Calculated properties

Q: What does r2SCAN give for Hf₅ScSi₄ (010) (Amm2)?
A: The surface energy is 2.24 J m⁻².

Task: estimate the r2SCAN result for KS₅Ta (100) (P2₁/c).
Answer: surface energy 0.10 J m⁻²

Task: estimate the r²SCAN+rVV10 result for the (001) surface of AgIn2AsTe2 (I-4m2).
Answer: surface energy 0.32 J m⁻²

Task: estimate the r2SCAN result for GeNi₆Sb (303̄1) (P6̄m2) (spin polarization neglected).
Answer: surface energy 1.62 J m⁻²

Q: What does r2SCAN give for the (211) surface of NbMo7 (Fm-3m) (remark: perhaps lowered by a distortion)?
A: The surface energy is 2.05 J m⁻².

Task: estimate the r2SCAN result for Mg₃MnNi₈ (011̄2) (R3m).
Answer: surface energy 1.89 J m⁻²

Task: estimate the r2SCAN result for the (001) surface of BiNiO3 (P21/c).
Answer: surface energy 0.88 J m⁻²

Task: estimate the r²SCAN+rVV10 result for Hg₄S₂SeTe (110) (I4̄2m).
Answer: surface energy 0.30 J m⁻²